Calculated properties

According to HISS, neutral Zn on the Hg site (site 3 of 5) in Hg5ZnSeTe5 (P1, #1) (calculated in a cell of 36 atoms) has a computed widest gap in the density of states around E_F of 0.468 eV and a computed energy of the lowest unoccupied state relative to the highest occupied state of 0.468 eV.
According to r2SCAN+SOC, a neutral Ta-on-Al antisite in TaZnAl2 (P4/mmm) (32-atom cell, from the pure elements) has a defect formation energy of 0.29 eV.
At the PBEsol level, the AgCuIn2S4 (100) surface (I-42m, #121) (thickness t = 11.3 Å) shows a surface energy γ of 0.95 J m⁻².
According to r2SCAN, the Y6Rh5Ga (001) surface (Immm, #71) (thickness t = 14.5 Å) has a work function φ of 3.37 eV.